Simulation summary

Hf2TiNbO8 (space group P1); r2SCAN (remark: doubtful); electronic density of states near the Fermi level (within about 0.4 eV): 0.188 states/eV per atom; spin polarization near the Fermi level: 83.55 %
ZrNbRu2Si2 (space group Pm), (010) biaxial strain, ε = -1%; r2SCAN; electronic density of states near the Fermi level (within about 0.4 eV): 0.530 states/eV per atom; E_strain: 2.090 meV/atom; avg. in-plane stress (+ = tension): -2.609 GPa